Calculated properties

- Li2TlAsS4 (1 0 0) [I-42m], t_film = 13.2 Å: TM (remark: doubtful: it includes the strain energy of another functional's geometry) surface formation energy 0.33 J/m²
- Sc3Pd2Zn3 (10-10) [P-62m], t_film = 17.9 Å: HISS+SOC (remark: doubtful: it includes the strain energy of another functional's geometry) surface formation energy 1.66 J/m²
- Au3Ag4In2 (0 0 1) [C2/m], t_film = 8.2 Å: PET-OMat-S (machine-learned potential) surface formation energy 0.86 J/m²
- TiPtAu [I4mm], (110) surface, 9.4 Å film: DFT-HSE06 (remark: doubtful: it includes the strain energy of another functional's geometry) surface formation energy 1.60 J/m²
- BaI2O6 (0 1 0) [C2/c], t_film = 7.9 Å: DFT-HSE06 surface formation energy 0.31 J/m²
- MgSc4Zr (1 1 0) [P4/mmm], t_film = 11.3 Å: r2SCAN-L (remark: doubtful: it includes the strain energy of another functional's geometry) surface formation energy 1.20 J/m²
- BaPt4In6 (1 0 0) [I-42m], t_film = 10.6 Å: DFT-r2SCAN surface formation energy 1.32 J/m²
- PdAuIn2 (1 1 0) [P4/mmm], t_film = 9.4 Å: DFT-HSE06 (remark: doubtful: it includes the strain energy of another functional's geometry) surface formation energy 0.60 J/m²
- Hf3ZrIn3 (0001) [P6_3/m], t_film = 12.5 Å: HISS (remark: doubtful: it includes the strain energy of another functional's geometry) surface formation energy 1.39 J/m²
- Mg3Hf2TaN6 (1 0 0) [C2/m], t_film = 13.3 Å: PET-MAD-S 1.6 (machine-learned potential) surface formation energy 1.35 J/m²
- Mg8AuAl2 [Immm], (001) surface, 14.3 Å film: MACE-MPA-0 (machine-learned potential) surface formation energy 0.67 J/m²
- Pd2AuSn4 (10-11) [R-3m], t_film = 3.7 Å: optB88-vdW (remark: doubtful: it includes the strain energy of another functional's geometry) surface formation energy 0.74 J/m²